Task: estimate the HSE06 result for an N vacancy near the interface of Al2O3 on GaN(0001) (4.1 Å into the GaN from interface 1, the Ga face, (0001), of GaN against Al2O3, at a site bonded to 4 Ga) (remark: one site in one model; this method missed its lab check).
Answer: defect level above the GaN VBM for a change of charge from +1 to 0 with atoms frozen in the initial-state geometry 3.63 eV, relaxation energy after the vertical transition from charge +1 to 0 0.68 eV, defect level above the GaN VBM for a change of charge from 0 to +1 with atoms frozen in the initial-state geometry 2.13 eV, relaxation energy after the vertical transition from charge 0 to +1 0.83 eV and offset ΔQ of the potential energy minima in the configuration coordinate diagram, +1/0 3.4 amu^½ Å

Q: What does HSE06 give for a Ga dangling bond back-bonded to three N atoms near the interface of Si3N4 on the polar faces of GaN (0.6 Å from the Si3N4/Ga-face GaN(0001) interface (interface 1), on the GaN side) (remark: one site in one model; a metastable level; the defect moves or rebonds away from this site; this method failed its lab check on Si and SiC; includes rebonding)?
A: The defect level above the GaN VBM for a change of charge from 0 to -1 with atoms frozen in the initial-state geometry is 3.84 eV and the offset ΔQ of the potential energy minima in the configuration coordinate diagram, 0/-1 is 6.2 amu^½ Å.

Q: What does HSE06 give for interstitial H near the interface of pseudomorphic Al0.25Ga0.75N on GaN(0001) (0.1 Å into the Al0.25Ga0.75N from interface 2, the N face, (000-1), of GaN against Al0.25Ga0.75N, bonded to 1 Ga + 1 N at charge +1, bonded to 1 Al + 2 Ga at charge -1) (remark: one site in one model; a metastable level; this method missed its lab check)?
A: The defect level above the GaN VBM for a change of charge from 0 to -1 with atoms frozen in the initial-state geometry is 3.04 eV, the relaxation energy after the vertical transition from charge 0 to -1 is 1.14 eV, the defect level above the GaN VBM for a change of charge from -1 to 0 with atoms frozen in the initial-state geometry is 0.94 eV, the relaxation energy after the vertical transition from charge -1 to 0 is 0.96 eV and the offset ΔQ of the potential energy minima in the configuration coordinate diagram, 0/-1 is 2.0 amu^½ Å.

Q: What does HSE06 give for an N vacancy in the near-interface region of SiO2 on polar-face GaN (in GaN, 1.3 Å from interface 1 (GaN (0001), Ga face, against SiO2), 4 Ga neighbours) (remark: one site in one model; the defect moves or rebonds away from this site; includes a wider rearrangement of the stack; this method missed its lab check; includes rebonding)?
A: The defect level above the GaN VBM for a change of charge from 0 to -1 with atoms frozen in the initial-state geometry is 3.84 eV, the relaxation energy after the vertical transition from charge 0 to -1 is 0.81 eV, the defect level above the GaN VBM for a change of charge from -1 to 0 with atoms frozen in the initial-state geometry is 2.03 eV, the relaxation energy after the vertical transition from charge -1 to 0 is 0.99 eV and the offset ΔQ of the potential energy minima in the configuration coordinate diagram, 0/-1 is 3.6 amu^½ Å.